crystal & system & functional & average distance between the defect Mg and its 4 neighbouring Si atoms in a supercell of 64 lattice sites sampled at a single k-point [Å] & net μ$_{spin}$ [μB] \\
\hline
diamond cubic silicon & $\mathrm{Mg_{Si}}$, charge 0, C3v but nearly Td symmetry & r²SCAN & 2.559 & 2 \\